- hafnium tetrabromide in P2/c: DFT-LDA (remark: doubtful) electron effective mass 2.46 m_e
- ordered In₀.₄Ga₀.₆P in R3m: DFT-LDA electron effective mass 0.12 m_e
- orthorhombic germanium monosulfide: rev-vdW-DF2 electron effective mass 0.26 m_e
- HfSiC2 in P3m1: GGA-PBEsol electron effective mass 0.32 m_e
- AgPS₃ in C2/m: PBE+D3(BJ) electron effective mass 2.49 m_e
- ordered In₀.₇₅Ga₀.₂₅Te in Pm, sheet, 2-layer-thick film: r2SCAN+D3(BJ) electron effective mass 0.18 m_e
- ordered AlSb₀.₂₅As₀.₇₅ in P-43m: DFT-LDA electron effective mass 0.17 m_e
- ordered KNaSi₀.₇₅Ge₀.₂₅As₂ in C2: GGA-PBEsol (remark: doubtful) electron effective mass 0.92 m_e